First-principles data

PBEsol predicts that paratellurite (TeO2) (-3.6% uniaxial deformation along [110], cell otherwise fixed) (remark: doubtful) has an average nearest-neighbor distance ⟨dNN⟩ of 1.923 angstrom and a smallest first-neighbour distance of oxygen of 1.921 angstrom.
PBE gives GeInGaS4 in I-4m2 (lattice fixed to that of GeBiGaS4) an average nearest-neighbor distance ⟨dNN⟩ of 2.498 angstrom and a mean distance d_avg of the 6 nearest atoms from the In site of 2.674 angstrom.
PBEsol predicts that HfNb2N3 in Immm (lattice fixed to that of HfZr2N3) has an average nearest-neighbor distance ⟨dNN⟩ of 2.227 angstrom and a mean distance d_avg of the 6 nearest atoms from the Nb site of 2.291 angstrom.
PBE+D3(BJ) gives Zr2Sn3Se10 in C2/m (under biaxial strain of +3% in the (100) plane, other dimensions fixed) an average nearest-neighbor distance ⟨dNN⟩ of 2.732 angstrom, a smallest first-neighbour distance of selenium of 2.704 angstrom and a longest Se–neighbour distance in the first coordination sphere of 2.814 angstrom.
PBEsol predicts that AuCuSn2 in P-3m1 (under biaxial strain of +3% in the (0001) plane, other dimensions fixed) has an average nearest-neighbor distance ⟨dNN⟩ of 2.695 angstrom, a smallest first-neighbour distance of gold of 2.608 angstrom and a longest Au–neighbour distance in the first coordination sphere of 2.893 angstrom.
PBEsol gives a free-standing 2D crystal of SrZrTe6 (biaxially strained in plane by +2.4%) an average nearest-neighbor distance ⟨dNN⟩ of 3.094 angstrom, a geometric thickness (center to center of the outermost atoms) of 9.015 angstrom, a smallest first-neighbour distance of zirconium of 2.933 angstrom and a longest Zr–neighbour distance in the first coordination sphere of 3.239 angstrom.
PBEsol gives YMnO3 in P6_3/mmc (lattice fixed to that of ScMnO3) an average nearest-neighbor distance ⟨dNN⟩ of 1.918 angstrom and a mean distance d_avg of the 6 nearest atoms from the Y site of 2.170 angstrom.
PBE predicts that Ag4CuAuIn2 in Pmm2 (lattice fixed to that of Ag4CuNiIn2) has an average nearest-neighbor distance ⟨dNN⟩ of 2.809 angstrom and a mean distance d_avg of the 12 nearest atoms from the Au site of 2.909 angstrom.
PBE predicts that NbWNiSi6 in I4mm (lattice fixed to that of NbWMoSi6) has an average nearest-neighbor distance ⟨dNN⟩ of 2.561 angstrom and a mean distance d_avg of the 10 nearest atoms from the Ni site of 2.579 angstrom.
PBEsol gives TaNbO5 in P21/m (-4.5% biaxial strain in the (001) plane, other dimensions held) an average nearest-neighbor distance ⟨dNN⟩ of 1.870 angstrom, a smallest first-neighbour distance of oxygen of 1.838 angstrom and a longest O–neighbour distance in the first coordination sphere of 2.208 angstrom.
PBEsol predicts that TaVO5 in Pm (lattice fixed to that of TaNbO5) has an average nearest-neighbor distance ⟨dNN⟩ of 1.862 angstrom and a mean distance d_avg of the 6 nearest atoms from the V site of 1.979 angstrom.
PBEsol gives ordered Hf0.5Zr0.5Se2 in Cmmm (lattice fixed to that of HfVSe4) an average nearest-neighbor distance ⟨dNN⟩ of 2.544 angstrom and a mean distance d_avg of the 6 nearest atoms from the Zr site of 2.559 angstrom.